ZnTaVO6 (P1) / MACE-MPA-0 (machine-learned potential) (remark: doubtful: the cell and its end members may not have kept one structure) / ΔE_mix vs. C2 ZnV2O6 and C2 ZnTa2O6 36.67 meV/atom